* MnB4 (No. 71): PBEsol+DMFT largest lasting magnetic moment of any d shell in the paramagnetic regime 0.454 μ_B, largest equal-time local magnetic moment of any d shell 1.800 μ_B, quasiparticle mass enhancement factor m*/m_b 1.981
* Mg3NiAu2 (No. 123): PBEsol+DMFT largest lasting magnetic moment of any d shell in the paramagnetic regime 0.065 μ_B, largest equal-time local magnetic moment of any d shell 0.833 μ_B, quasiparticle mass enhancement factor m*/m_b 1.103
* FeIr2Zn (No. 123): PBEsol+DMFT largest lasting magnetic moment of any d shell in the paramagnetic regime 1.355 μ_B, largest equal-time local magnetic moment of any d shell 2.173 μ_B, quasiparticle mass enhancement factor m*/m_b 2.482
* CoPS (P21/c): PBEsol+DMFT largest lasting magnetic moment of any d shell in the paramagnetic regime 0.050 μ_B, largest equal-time local magnetic moment of any d shell 1.303 μ_B
* CdMn3Se2Te2 (No. 160), P = 1 GPa: PBEsol+DMFT (remark: not the ground state) largest lasting magnetic moment of any d shell in the paramagnetic regime 4.445 μ_B, largest equal-time local magnetic moment of any d shell 4.492 μ_B
* La2Ni2O5 (No. 55): PBEsol+DMFT largest lasting magnetic moment of any d shell in the paramagnetic regime 1.758 μ_B, largest equal-time local magnetic moment of any d shell 1.835 μ_B
* MnFe5CoGe (No. 10): PBEsol+DMFT largest lasting magnetic moment of any d shell in the paramagnetic regime 2.978 μ_B, largest equal-time local magnetic moment of any d shell 3.282 μ_B
* Fe2Mn3Pt2Ni (No. 25): PBEsol+DMFT largest lasting magnetic moment of any d shell in the paramagnetic regime 3.268 μ_B, largest equal-time local magnetic moment of any d shell 3.498 μ_B
* Ti7Co (Im-3m): PBEsol+DMFT largest lasting magnetic moment of any d shell in the paramagnetic regime 0.410 μ_B, largest equal-time local magnetic moment of any d shell 1.722 μ_B, quasiparticle mass enhancement factor m*/m_b 1.295
* alpha-MoB2: PBEsol+DMFT largest lasting magnetic moment of any d shell in the paramagnetic regime 0.162 μ_B, largest equal-time local magnetic moment of any d shell 1.746 μ_B, quasiparticle mass enhancement factor m*/m_b 1.137
* CoNi5 (P-62m), +1% biaxial strain in the (0001) plane: PBEsol+DMFT largest lasting magnetic moment of any d shell in the paramagnetic regime 1.290 μ_B, largest equal-time local magnetic moment of any d shell 1.763 μ_B, quasiparticle mass enhancement factor m*/m_b 2.502
* CoAuCu3In (No. 156): PBEsol+DMFT largest lasting magnetic moment of any d shell in the paramagnetic regime 1.647 μ_B, largest equal-time local magnetic moment of any d shell 1.852 μ_B, quasiparticle mass enhancement factor m*/m_b 7.216
* CaV2O6 (No. 162): PBEsol+DMFT largest lasting magnetic moment of any d shell in the paramagnetic regime 0.000 μ_B, largest equal-time local magnetic moment of any d shell 1.438 μ_B
* MgNi2Al (No. 123): PBEsol+DMFT largest lasting magnetic moment of any d shell in the paramagnetic regime 0.062 μ_B, largest equal-time local magnetic moment of any d shell 0.906 μ_B, quasiparticle mass enhancement factor m*/m_b 1.211
* MnCo2Ni (I-4m2), on the lattice of WCo2Ni: PBEsol+DMFT largest lasting magnetic moment of any d shell in the paramagnetic regime 3.227 μ_B, largest equal-time local magnetic moment of any d shell 3.476 μ_B
* TiZnAl (No. 194): PBEsol+DMFT largest lasting magnetic moment of any d shell in the paramagnetic regime 0.153 μ_B, largest equal-time local magnetic moment of any d shell 1.708 μ_B, quasiparticle mass enhancement factor m*/m_b 1.195
* Li2MnSnSe4 (No. 82), ε_biax = +1.5% in the (110) plane: PBEsol+DMFT largest lasting magnetic moment of any d shell in the paramagnetic regime 4.799 μ_B, largest equal-time local magnetic moment of any d shell 4.820 μ_B
* MoMnIr2 (No. 123): PBEsol+DMFT largest lasting magnetic moment of any d shell in the paramagnetic regime 1.149 μ_B, largest equal-time local magnetic moment of any d shell 2.313 μ_B, quasiparticle mass enhancement factor m*/m_b 2.038
* CoPdB2 (P21/c): PBEsol+DMFT largest lasting magnetic moment of any d shell in the paramagnetic regime 0.186 μ_B, largest equal-time local magnetic moment of any d shell 1.435 μ_B, quasiparticle mass enhancement factor m*/m_b 1.282
* tetragonal spinel ZnV2O4: PBEsol+DMFT largest lasting magnetic moment of any d shell in the paramagnetic regime 1.894 μ_B, largest equal-time local magnetic moment of any d shell 2.132 μ_B
* BaCdMnO4 (No. 42): PBEsol+DMFT largest lasting magnetic moment of any d shell in the paramagnetic regime 2.952 μ_B, largest equal-time local magnetic moment of any d shell 3.158 μ_B
* Pt3AlNi4 (No. 25): PBEsol+DMFT largest lasting magnetic moment of any d shell in the paramagnetic regime 0.410 μ_B, largest equal-time local magnetic moment of any d shell 1.048 μ_B, quasiparticle mass enhancement factor m*/m_b 1.933
* TiCr2AlC2 (No. 194), +1% uniaxial strain parallel to [0001]: PBEsol+DMFT largest lasting magnetic moment of any d shell in the paramagnetic regime 0.549 μ_B, largest equal-time local magnetic moment of any d shell 1.984 μ_B, quasiparticle mass enhancement factor m*/m_b 1.537
* MnCoAl4O8 (No. 216): PBEsol+DMFT (remark: not the ground state) largest lasting magnetic moment of any d shell in the paramagnetic regime 4.814 μ_B, largest equal-time local magnetic moment of any d shell 4.833 μ_B